{"compound": "FeMnSe₂", "space_group": "P-4m2", "system": "[001] axis strained uniaxially by +1.5%", "method": "TM", "electronic DOS in a window of about ±0.2 eV centered on the Fermi energy [states/eV per atom]": 0.489, "average Fermi velocity [10⁵ m/s]": 3.473, "spin polarization near EF [%]": 36.50, "maximum local spin moment [μB]": 2.173}